Computed values

| compound | system | method | remark | log10 of the zero-point-energy-corrected forward reaction frequency in Hz (s⁻¹) at 125 °C | log10 of the zero-point-energy-corrected forward reaction frequency in Hz (s⁻¹) at 400 °C | log10 of the reverse-reaction rate per second with zero-point vibrational energy correction, 125 °C | log10 of the reverse-reaction rate per second with zero-point vibrational energy correction, 400 °C |
|---|---|---|---|---|---|---|---|
| ordinary Si-Si bond near the interface between SiO$_{2}$ and Si(001) (model 3) | 1.6 Å into the Si from interface 1, total charge 0, reaction: Si-Si + H2O → Si-OH + H-Si | RPBE + transition-state theory with a kT/h prefactor | one path at one site in one model; may include a change elsewhere in the stack; not checked against measurements | -22.4 | -7.7 | -25.4 | -9.5 |
| near-interface dangling-bond defect on a Si atom bonded to three C atoms, in SiO$_{2}$ on the polar (0001)/(000-1) surfaces of 4H-SiC | 0.8 Å into the 4H-SiC from interface 1, the Si face, (0001), of 4H-SiC against SiO2, total charge 0, reaction: Si-H + HF → Si-F + H2 | RPBE + transition-state theory with a kT/h prefactor | one path at one site in one model; not checked against measurements | -2.8 | 3.8 | -10.8 | -0.9 |
| oxygen vacancy near the a-SiO$_{2}$/a-InGaZnO$_{4}$ interface (model 2) | 1.8 Å into the amorphous SiO2 from interface 1, total charge 0, reaction: Si-Si + H2O → Si-OH + H-Si | RPBE + transition-state theory with a kT/h prefactor | one path at one site in one model; the bonds that change differ from those named; may include a change elsewhere in the stack; more than one step, with one saddle converged; not checked against measurements | 6.2 | 9.2 | -12.4 | -1.8 |